{"compound": "boron monoarsenide", "space_group": "F-43m", "system": "C substituting for As at the B core of a 90° Shockley partial, Burgers vector 1/6⟨112⟩, line along ⟨110⟩, glide plane (111), core structure: glide set, with the double-period reconstruction, one defect per 13.5 Å of line", "method": "HSE06 on r2SCAN geometries", "remark": "the same calculation in r2SCAN missed its lab check in Si; includes the potential of a charged line, which depends on the cell", "binding energy to the dislocation in charge state -1 (positive = attractive) [eV]": 0.40}
{"compound": "single Al atom adsorbed on Fe(100)", "method": "transition-state theory on r2SCAN+rVV10 with RPBE's prefactor", "remark": "this method missed its lab check on barriers; the prefactor is assumed, and may be tenfold off", "surface exchange rate per path for the adatom at 25 °C [s⁻¹]": 0.00011, "surface exchange rate per path for the adatom at 100 °C [s⁻¹]": 0.25, "surface exchange rate per path for the adatom at 250 °C [s⁻¹]": 1700, "surface exchange rate per path for the adatom at 400 °C [s⁻¹]": 220000}
{"compound": "aq. reaction producing H2O + Al(OH)2(OPH2)(H2O) from H2O2 + Al(OH)2(PH2)(H2O)", "system": "in pure water, 1 M undissociated molecules, continuum solvation only", "method": "ωB97M-V/C-PCM//B3LYP-D4", "remark": "checked against only a few measurements", "reaction free energy at 25 °C [kJ/mol]": -414.1}
{"compound": "amorphous InZnO_x (In/Zn = 5/1)", "system": "In atom (bonded to 6 O; 3.44 Å from the defect) at an O vacancy holding one H (charge +1; as H on metal; the missing O was bonded to 3 In and 1 Zn; nearest metals In at 2.1 Å, In at 2.2 Å, In at 2.6 Å, Zn at 3.3 Å and In at 3.4 Å)", "method": "LAK on r2SCAN geometries", "remark": "such values missed their lab check, which had only other elements; a learned potential made the glass", "nuclear quadrupole interaction constant C_Q(¹¹⁵In) [MHz]": 268}
{"compound": "Ru(10-10) slab, initially bare, with I surface coverage of 8.7 atoms per square nanometre", "system": "reaction I(g) → I(surface), 0.92 nm² slab cell", "method": "RPBE//r2SCAN+rVV10", "remark": "r2SCAN+rVV10 missed its lab check; its electronic state is in doubt; r2SCAN+rVV10's magnetism here may be an artefact", "average reaction energy from zero to this coverage [eV]": -2.21}
{"compound": "dimerized Si(100) (2×1) fully covered by NH2/H pairs, one per dimer, with the NH2 groups in line along one side of the row", "system": "O atom (in O2Ru; bonded to Ru, and to Si of the surface) of reacted RuO4 (split into ORu (on Si) and 3 × O (on Si)), adsorbate coverage of 0.85 per nm²", "method": "HSE06 ΔSCF on r2SCAN+rVV10 geometries", "remark": "not checked against measurements; other products may be lower", "O 1s core-level shift (CLS) from the line of O bound to Ru in gas-phase RuO4 [eV]": -5.80}
{"compound": "polar Pca2₁ phase of ZrO2 doped with N on 3.12% of anion sites and compensated by vacancies on 1.56% of O sites", "system": "(001) film, 0% biaxial strain, Zr32O61N2 supercell, uniform polarization reversal via the tetragonal phase", "method": "HSE06 on r2SCAN+rVV10 geometries", "remark": "not checked against measurements", "ferroelectric switching barrier [meV per formula unit]": 33.9}
{"compound": "a C dangling bond (backed by three C) near the interface of SiO2 on diamond(111)", "system": "0.7 Å into the diamond from interface 1, total charge 0, reaction: C• + HF → C-F + H", "method": "DFT-r2SCAN", "remark": "one path at one site in one model; only H's modes are counted; not checked against measurements", "ΔZPE of the forward barrier for H [eV]": -0.247, "ZPE correction to the forward barrier (D) [eV]": -0.175, "zero-point energy correction to the reverse barrier for hydrogen [eV]": -0.005, "zero-point energy correction to the reverse barrier for deuterium [eV]": -0.003, "zero-point vibrational energy (ZPVE) correction to the energy of reaction, with H [eV]": -0.243, "difference in zero-point energy between products and reactants, with deuterium [eV]": -0.172}
{"compound": "monoclinic hafnium dioxide", "space_group": "P2_1/c", "system": "missing oxygen atom adjacent to strontium substituting for hafnium, 3-fold Hf-coordinated O site, mean distance 2.08 Å, total magnetic moment 1 μB for q = -1 and 0 μB for q = -2", "method": "DD-r2SCAN", "mass-weighted structural difference ΔQ = (Σ m_i ΔR_i²)^½ between charge states -1 and -2 [amu^½ Å]": 2.99, "largest shift in atomic position between the relaxed -1 and -2 charge states [Å]": 0.17}
{"compound": "β-Si3N4(0001) with 6.0 NH2 and 6.0 NH per nm²", "system": "N atom (in H5N2Si; bonded to 2 H and N) of the adsorbed product of the step N-SiH2Cl* + N2H4 → N-SiH2(NHNH2)* + HCl (earlier: SiH2Cl2 binds at N-H and loses Cl as HCl), coverage 0.67 per nm²", "method": "r2SCAN+rVV10", "remark": "the product may have lower forms", "internuclear distance of the nitrogen-hydrogen bond [Å]": 1.02, "bonded N–N distance [Å]": 1.44, "height along the surface normal, measured from the adsorbate-free slab's topmost heavy atom [Å]": 2.4}
{"compound": "amorphous InZnO_x (In/Zn = 2/1)", "system": "O atom (bonded to 2 In and 2 Zn; 3.04 Å from the defect) at an O vacancy (charge +2; the missing O was bonded to 3 In; nearest metals In at 2.3 Å, In at 2.7 Å, In at 2.8 Å, Zn at 2.9 Å and Zn at 3.0 Å)", "method": "DFT-r2SCAN", "remark": "such values missed their lab check; a learned potential made the glass; includes a lasting rearrangement of the glass", "¹⁷O NMR quadrupolar coupling parameter C_Q [MHz]": 3.77, "electric-field-gradient (EFG) asymmetry η": 0.74}
{"compound": "amorphous mixed oxide of indium, gallium and zinc in the atomic proportions 1:4:1", "system": "O atom (bonded to 2 In, 1 Ga and 1 Zn; 3.52 Å from the defect) at an O vacancy (charge +2; the missing O was bonded to 3 Ga; nearest metals Ga at 2.4 Å, Ga at 2.8 Å, Ga at 2.9 Å, Ga at 3.2 Å and Ga at 3.3 Å)", "method": "DFT-r2SCAN", "remark": "not checked against measurements; a learned potential made the glass; includes a lasting rearrangement of the glass; without the cell's charged background, about 0.2 eV higher per unit of positive charge; with the core hole its sign may differ", "initial-state O 1s core-level shift (CLS) from the mean O binding energy in the defect-free film [eV]": 0.43, "initial-state O 1s core-level binding energy shift relative to the same atom in the defect-free structure [eV]": 0.14}
{"compound": "gaseous In(OMe)2", "system": "name: dimethoxoindium", "method": "binary-encounter-Bethe (BEB) theory on G0W0 levels//ωB97X-D3(BJ)", "remark": "not checked against measurements", "total electron-impact ionization cross section at 70 eV [Å²]": 14.5, "total electron-impact ionization cross section at 100 eV [Å²]": 14.4, "total electron-impact ionization cross section at 200 eV [Å²]": 12.0, "total electron-impact ionization cross section at 500 eV [Å²]": 7.34, "total electron-impact ionization cross section at 1000 eV [Å²]": 4.54}
{"compound": "monoclinic ZrO2", "space_group": "P21/c", "system": "Al on Zr's site next to N on O's site, charge +2, at a 3-fold site of O, C1 symmetry", "method": "DFT-r2SCAN", "interatomic distance d_N–O from the defect N, averaged over 2 adjacent O atoms [Å]": 1.439, "interatomic distance d_Al–O from the defect Al, averaged over 3 adjacent O atoms [Å]": 1.863, "net μ_spin [μ_B]": 0}
{"compound": "product complex of the gas-phase reaction Ru(C2H5)Cp(CO)2 + Si(OH)3(Si(OH)3) → Ru(Si(OH)3)Cp(CO)2 + Si(OH)3(CH2CH3)", "system": "singlet; second reactant: a molecular model of an oxygen vacancy, which is an Si-Si bond; surface modeled: silica", "method": "PW6B95-D3(BJ)//ωB97X-D3(BJ)", "remark": "not checked against measurements", "relative enthalpy at 298 K (vs. separated reactants) [kJ/mol]": -200.5}
{"compound": "clean cubic TaN(100) in a distorted geometry", "system": "C atom (bonded to 3 H and C; one of 2 alike) of intact adsorbed iPrOH, adsorbate coverage of 0.65 per nm²", "method": "r2SCAN ΔSCF on r2SCAN+rVV10 geometries", "remark": "not checked against measurements; the thin slab distorts; the surface is metastable, as it has a lower form; the slab is probably too thin, so it may be 0.4 eV off", "initial-state part of the C 1s shift (relative to C bonded to 3 H and C in gaseous iPrOH, a mean over 2 such atoms, after adding the adsorbate-free surface's work function) [eV]": 0.86}